Simulation summary

crystal & functional & smallest bond length between C of the adsorbate and Ru of the surface [Å] & smallest bond length between O of the adsorbate and Ru of the surface [Å] & maximum C–C bond distance in the adsorbate [Å] & d_C–H of the adsorbed species [Å] & d_C–O of the adsorbed species [Å] \\
\hline
cyclo[C(CHCH$_{3}$)CHCH(O)CHCH]* on Ru(10$\bar{1}$1) & rev-vdW-DF2 & 2.14 & 2.08 & 1.53 & 1.14 & 1.45 \\